{"formula": "Si₃N₄ on the polar planes of Al₀.₂₅Ga₀.₇₅N", "case": "N atom (bonded to 3 Si at 1.71 to 1.77 Å; 5.1 Å from the defect's centre; 3.9 Å into the amorphous Si3N4 from the interface at the metal face (0001) of Al0.25Ga0.75N) at an N vacancy (charge +1; 1.2 Å into the amorphous Si3N4 from the interface at the metal face (0001) of Al0.25Ga0.75N) in a stack", "xc": "PBEsol ΔSCF on HSE06 geometries", "remark": "atoms' shifts narrowly missed their lab check; one small model of the interface; includes this model's interface dipole", "N 1s BE shift (reference: mean line position inside defect-free Al₀.₂₅Ga₀.₇₅N) [eV]": 0.37, "N 1s core-level shift in the initial-state approximation, relative to the average for atoms inside the Al₀.₂₅Ga₀.₇₅N in the absence of the defect [eV]": -0.33, "N 1s core-level shift due to final-state screening, measured from the interior average of the Al₀.₂₅Ga₀.₇₅N with the defect absent [eV]": 0.70}
{"formula": "fluorinated monoclinic HfO2(001), with 7.6 bridging F per nm²", "case": "N atom (bonded to 2 C and Hf; one of 2 alike) of intact adsorbed Hf(NMe2)4, coverage 0.95 per nm²", "xc": "r2SCAN ΔSCF on r2SCAN+rVV10 geometries", "remark": "not checked against measurements; one of several forms of this termination; the surface is metastable, as it has a lower form", "N 1s BE shift from N attached to 2 C and one Hf in TDMAHf vapor [eV]": 0.33, "ΔBE_initial(N 1s) relative to N bound to 2 C and Hf in gas-phase TDMAHf [eV]": 1.21, "core-hole screening contribution to the N 1s core-level shift with respect to N bound to 2 C and Hf in gas-phase TDMAH [eV]": -0.88}
{"formula": "α-cristobalite SiO₂(101) slab with single (Q3) silanols at a coverage of 4.9 nm⁻²", "case": "N atom (in C8H23N4Ta; bonded to 2 C and Ta) of the adsorbed product of the step O-Ta(NMe2)4* + H → O-Ta(NMe2)3(NMeCH2)* + H2 (earlier: Ta(NMe2)5 binds at O-H and loses NMe2 as HNMe2), coverage 0.61 per nm²", "xc": "r2SCAN ΔSCF on r2SCAN+rVV10 geometries", "remark": "not checked against measurements; the product may have lower forms", "nitrogen 1s core-level binding-energy shift relative to N bonded to 2 C and Ta in gaseous Ta[N(CH3)2]5, mean of 5 atoms of this kind [eV]": 0.95, "initial-state contribution to the N 1s core-level binding-energy shift relative to N bonded to 2 C and Ta in gaseous Ta(NMe2)5, averaged over 5 such atoms [eV]": 1.79, "final-state (screening) part of the N 1s shift relative to N bonded to 2 C and Ta in gaseous Ta(NMe2)5, a mean over 5 such atoms [eV]": -0.84}
{"formula": "Si3N4 on the polar faces of GaN", "case": "N atom (bonded to 4 Ga at 1.90 to 2.01 Å; 2.3 Å from the defect's centre; 6.0 Å into the GaN from the interface at the N face (000-1) of GaN) at interstitial H (charge -1; 4.6 Å into the GaN from the interface at the N face (000-1) of GaN) in a stack", "xc": "PBEsol ΔSCF on HSE06 geometries", "remark": "atoms' shifts narrowly missed their lab check; one small model of the interface", "N 1s BE shift (reference: mean line position inside defect-free GaN) [eV]": -0.60, "N 1s core-level shift in the initial-state approximation, relative to the average for atoms inside the GaN in the absence of the defect [eV]": -0.57, "N 1s core-level shift due to final-state screening, measured from the interior average of the GaN with the defect absent [eV]": -0.03}
{"formula": "clean (110)-oriented GaAs surface", "case": "N atom (bonded to 2 C and Zr, and to Ga of the surface; one of 2 alike) of intact adsorbed Zr(NMe2)4, coverage 0.74 per nm²", "xc": "PBEsol ΔSCF on r2SCAN+rVV10 geometries", "remark": "not checked against measurements", "N 1s BE shift vs. N bonded to 2 C and Zr in TDMAZ vapor [eV]": 0.77}
{"formula": "Si(100)-(2×1), with one OH and one H on each dimer, and every OH on the same side of the row", "case": "N atom (in a molecule with no bond to the surface; bonded to 2 H and N; accepting an H bond from O; one of 2 alike) of intact adsorbed N2H4, coverage 0.85 per nm²", "xc": "PBEsol ΔSCF on r2SCAN+rVV10 geometries", "remark": "not checked against measurements; the surface is metastable, as it has a lower form", "N 1s core-level shift (CLS) from the line of N with bonds to 2 H and to N in gas-phase N₂H₄ [eV]": -0.43}
{"formula": "hafnon (hafnium silicate)", "case": "nitrogen atom occupying an oxygen lattice site adjacent to a silicon antisite on the hafnium site, charge +1, atom: N with 1 O at 1.52 Å and 2 Si at 1.80 to 1.86 Å, part of the defect", "xc": "r2SCAN ΔSCF", "remark": "such values missed their lab check", "N 1s core-level binding energy shift relative to substitutional N on the O site in charge state -1 [eV]": 4.53, "N 1s initial-state CLS vs. N_O (q = -1) [eV]": 4.16, "final-state contribution to the N 1s core-level shift relative to N on the O site in charge state -1 [eV]": 0.37}
{"formula": "orthorhombic Hf₀.₅Zr₀.₅O₂ sandwiched between two TiN(111) electrodes with 5.6 extra O/nm²", "case": "N atom (bonded to 6 Ti at 2.13 to 2.14 Å; 3.0 Å from the defect's centre; 3.5 Å into the electrode from the electrode's outer plane that the polarization points away from) at an N vacancy (1.1 Å into the electrode from the electrode's outer plane that the polarization points towards) in a stack", "xc": "PBEsol ΔSCF on r2SCAN geometries", "remark": "atoms' shifts narrowly missed their lab check; one small model of the interface; the oxide has a head-to-head domain wall", "N 1s BE shift vs. the same atom without the defect [eV]": 0.08, "N 1s binding-energy shift excluding final-state screening, vs. the same atom with no defect [eV]": 0.07, "core-hole screening contribution to the N 1s shift with respect to the same atom in the absence of the defect [eV]": 0.01}